α-Al2O3 [R-3c], C on O's site next to interstitial Cu, charge 0, spin 1/2, about C1 symmetry, nucleus: O with 4 Al at 1.88 to 2.14 Å and 1 Cu at 2.10 Å, 2.1 Å from the atom with the most spin
functional: DD-PBE0 on HSE06 geometries
isotropic ¹⁷O hyperfine coupling a: -16.5 MHz
axial ¹⁷O hyperfine coupling b (A∥ = a + 2b): -5.50 MHz
quadrupole coupling eQVzz/h of ¹⁷O: 2.63 MHz
net spin on the atom (in its Voronoi cell): 0.027 electrons